HfF$_{4}$(100) carrying one additional HfF$_{4}$ formula unit, reaction Hf(HCOO)4* → Hf(HCOO)4(g) at the added Hf atom (originally bonded to 6 F), 1.52 nm² surface cell by RPBE//r2SCAN+rVV10 (remark: not checked against measurements) → desorption energy of the etching product 0.14 eV
LaCl3(10-10), reaction La(C2H5)3* → La vacancy + La(C2H5)3(g) at a top La atom (originally bonded to 8 Cl), 1.96 nm² cell by rev-vdW-DF2//r2SCAN+rVV10 (remark: not checked against measurements) → desorption energy of the etching product 3.60 eV
α-AlF3(01-12) at its sixfold site, reaction Al(CH3CN)* + 3 F* → Al vacancy + AlF3(CH3CN)(g) at a top Al atom (originally bonded to 6 F), 1.92 nm² cell by rev-vdW-DF2//r2SCAN+rVV10 (remark: not checked against measurements; a state may be metastable) → desorption energy of the etching product 4.94 eV
sixfold-coordinated site on ScF$_{3}$(100), reaction ScBr* + 2 F* → Sc vacancy + ScF2Br(g) at a top Sc atom (originally bonded to 6 F), 1.62 nm² surface cell by ωB97M-V//r2SCAN+rVV10 (remark: not checked against measurements; includes a rearrangement of the surface; the vacancy's form may be peculiar to r2SCAN+rVV10) → desorption energy of the etching product 4.75 eV
CaF$_{2}$ (111), reaction Ca(CO)* + 2 F* → Ca vacancy + CaF2(CO)(g) at a top Ca atom (originally bonded to 7 F), 1.52 nm² surface cell by ωB97M-V//r2SCAN+rVV10 (remark: not checked against measurements) → desorption energy of the etching product 6.56 eV
CoCl$_{2}$(10$\bar{1}$4) carrying one additional CoCl$_{2}$ formula unit, reaction Co(CH3CN)* + 2 Cl* → CoCl2(CH3CN)(g) at the added Co atom (originally bonded to 4 Cl), 1.49 nm² surface cell by rev-vdW-DF2//r2SCAN+rVV10 (remark: not checked against measurements) → desorption energy of the etching product 1.76 eV
surface-fluorinated monoclinic HfO$_{2}$($\bar{1}$11) (F coverage: 18.3 atoms/nm²), reaction Hf(acac)3* + F* → Hf vacancy + HfF(acac)3(g) at a top Hf atom (originally bonded to 6 F; already out on the surface, 6.3 Å from its lattice site), rebuilt surface, 1.31 nm² simulation cell by ωB97M-V//r2SCAN+rVV10 (remark: not checked against measurements; crowded by its periodic images; the surface has many rebuilt forms, and lower ones may exist; the surface is metastable, as it has a lower form) → desorption energy of the etching product 4.27 eV
YF$_{3}$ (010), reaction Y(HCOO)3* → Y vacancy + Y(HCOO)3(g) at a top Y atom (originally bonded to 8 F), 1.66 nm² surface cell by r2SCAN+rVV10 (remark: not checked against measurements; a state may be metastable) → desorption energy of the etching product 6.40 eV
SnF4(001), reaction Sn(CH3COO)2* + 2 F* → Sn vacancy + SnF2(CH3COO)2(g) at a top Sn atom (originally bonded to 6 F), 1.65 nm² cell by RPBE//r2SCAN+rVV10 (remark: not checked against measurements) → desorption energy of the etching product 0.44 eV
CaO (100) surface, no adsorbates, reaction Ca(OCH3)2* + 2 H* (on O) → Ca vacancy holding 2 H + Ca(OCH3)2(g) at a top Ca atom (originally bonded to 5 O), 1.37 nm² surface cell by HSE06-D3(BJ)//r2SCAN+rVV10 (remark: not checked against measurements) → desorption energy of the etching product 4.63 eV
MgCl$_{2}$ (10$\bar{1}$4), reaction Mg(PF3)2* + 2 Cl* → Mg vacancy + MgCl2(PF3)2(g) at a top Mg atom (originally bonded to 5 Cl), 1.56 nm² surface cell by HSE06-D3(BJ)//r2SCAN+rVV10 (remark: not checked against measurements; a state may be metastable) → desorption energy of the etching product 2.66 eV
5-fold site on the GaF$_{3}$(01$\bar{1}$2) surface, reaction Ga(NH2)2* + F* → Ga vacancy + GaF(NH2)2(g) at a top Ga atom (originally bonded to 5 F), 2.01 nm² surface cell by HSE06-D3(BJ)//r2SCAN+rVV10 (remark: not checked against measurements; a state may be metastable) → desorption energy of the etching product 5.25 eV
NiCl2(10-14) with one added NiCl2 unit, reaction Ni(Me2amd)2* → Ni(Me2amd)2(g) (Me2amd = N,N'-dimethylacetamidinate) at the added Ni atom (originally bonded to 4 Cl), 1.44 nm² cell by HSE06-D3(BJ)//r2SCAN+rVV10 (remark: not checked against measurements; another spin state is close in energy) → desorption energy of the etching product 2.45 eV
amorphous ZrF4, reaction ZrH3* + F* → Zr vacancy + ZrH3F(g) at a top Zr atom (originally bonded to 6 F), 1.39 nm² cell by r2SCAN+rVV10 (remark: not checked against measurements; one site of one small amorphous model) → desorption energy of the etching product 3.93 eV
LiF (100), reaction Li(en)* + F* → Li vacancy + LiF(en)(g) (en = ethylenediamine) at a top Li atom (originally bonded to 5 F), 1.18 nm² surface cell by r2SCAN+rVV10 (remark: not checked against measurements) → desorption energy of the etching product 3.53 eV
MnCl2(10-14), reaction Mn(NMe3)2* + 2 Cl* → Mn vacancy + MnCl2(NMe3)2(g) at a top Mn atom (originally bonded to 5 Cl), 1.58 nm² cell by ωB97M-V//r2SCAN+rVV10 (remark: not checked against measurements; a state may be metastable) → desorption energy of the etching product 2.30 eV
clean bixbyite Y$_{2}$O$_{3}$(111), reaction YCl3(THF)2* + 3 H* (on O) → Y vacancy holding 3 H + YCl3(THF)2(g) at a top Y atom (originally bonded to 5 O), 1.94 nm² surface cell by rev-vdW-DF2//r2SCAN+rVV10 (remark: not checked against measurements; a state may be metastable) → desorption energy of the etching product 5.30 eV
fluorinated rutile SnO$_{2}$(110) slab with 9.3 surface F per nm², reaction Sn(NH3)* + 4 F* → Sn vacancy + SnF4(NH3)(g) at a top Sn atom (originally bonded to 5 O and 1 F), 1.29 nm² surface cell by HSE06-D3(BJ)//r2SCAN+rVV10 (remark: not checked against measurements; a state may be metastable; sensitive to the slab's thickness) → desorption energy of the etching product 5.45 eV
CuCl (110), reaction Cu(tfac)* → Cu vacancy + Cu(tfac)(g) (tfac = trifluoroacetylacetonate) at a top Cu atom (originally bonded to 3 Cl), 1.60 nm² surface cell by RPBE//r2SCAN+rVV10 (remark: not checked against measurements; the whole slab distorted, so it may not be the real surface) → desorption energy of the etching product 0.29 eV
fluorinated α-phase Al$_{2}$O$_{3}$(0001) with 10.2 F per square nanometre, reaction Al(CF3COO)* + 2 F* → Al vacancy + AlF2(CF3COO)(g) at a top Al atom (originally bonded to 3 F and 3 O), rebuilt surface, 1.37 nm² simulation cell by RPBE//r2SCAN+rVV10 (remark: not checked against measurements; the surface has many rebuilt forms, and lower ones may exist) → desorption energy of the etching product 3.23 eV
SrF$_{2}$ (111), reaction Sr(CH3COO)* + F* → Sr vacancy + SrF(CH3COO)(g) at a top Sr atom (originally bonded to 7 F), 1.29 nm² surface cell by rev-vdW-DF2//r2SCAN+rVV10 (remark: not checked against measurements) → desorption energy of the etching product 5.66 eV
(110) facet of α-PdCl$_{2}$, reaction Pd(hfac)* + Cl* → Pd vacancy + PdCl(hfac)(g) at a top Pd atom (originally bonded to 4 Cl), 1.55 nm² surface cell by HSE06-D3(BJ)//r2SCAN+rVV10 (remark: not checked against measurements) → desorption energy of the etching product 3.74 eV
amorphous HfF$_{4}$, reaction Hf(NMe2)4* → Hf vacancy + Hf(NMe2)4(g) at a top Hf atom (originally bonded to 6 F), 1.39 nm² surface cell by rev-vdW-DF2//r2SCAN+rVV10 (remark: not checked against measurements; a state may be metastable; one site of one small amorphous model) → desorption energy of the etching product 2.06 eV
CuO (111) surface, no adsorbates, reaction CuCl2(NH3)2* + 2 H* (on O) → Cu vacancy holding 2 H + CuCl2(NH3)2(g) at a top Cu atom (originally bonded to 3 O), 1.39 nm² surface cell by r2SCAN+rVV10 (remark: not checked against measurements; a state may be metastable; an electron also moves, which the equation doesn't show; another spin state is close in energy; r2SCAN+rVV10 distorts this crystal's cell) → desorption energy of the etching product 2.46 eV
ZnF$_{2}$ (110), reaction Zn(NMe3)* + 2 F* → Zn vacancy + ZnF2(NMe3)(g) at a top Zn atom (originally bonded to 5 F), 1.65 nm² surface cell by ωB97M-V//r2SCAN+rVV10 (remark: not checked against measurements) → desorption energy of the etching product 4.47 eV
FeCl$_{2}$ (10$\bar{1}$4), reaction Fe(hfac)2* → Fe vacancy + Fe(hfac)2(g) at a top Fe atom (originally bonded to 5 Cl), 1.50 nm² surface cell by r2SCAN+rVV10 (remark: not checked against measurements; includes a rearrangement of the surface; the vacancy's form may be peculiar to r2SCAN+rVV10) → desorption energy of the etching product 1.21 eV
amorphous HfOF$_{2}$, reaction Hf(acac)4* → Hf vacancy + Hf(acac)4(g) at a top Hf atom (originally bonded to 6 F), 1.39 nm² surface cell by RPBE//r2SCAN+rVV10 (remark: not checked against measurements; a state may be metastable; crowded by its periodic images; one site of one small amorphous model) → desorption energy of the etching product -2.57 eV
Cu$_{2}$O (111) surface, no adsorbates, reaction CuCl(PMe3)* + H* (on O) → Cu vacancy holding 1 H + CuCl(PMe3)(g) at a top Cu atom (originally bonded to 1 O), 1.24 nm² surface cell by r2SCAN+rVV10 (remark: not checked against measurements; a state may be metastable; its electronic state is in doubt) → desorption energy of the etching product 2.64 eV
CdF2(111), reaction Cd(Me2amd)2* → Cd vacancy + Cd(Me2amd)2(g) (Me2amd = N,N'-dimethylacetamidinate) at a top Cd atom (originally bonded to 7 F), 1.50 nm² cell by HSE06-D3(BJ)//r2SCAN+rVV10 (remark: not checked against measurements; a state may be metastable) → desorption energy of the etching product 3.84 eV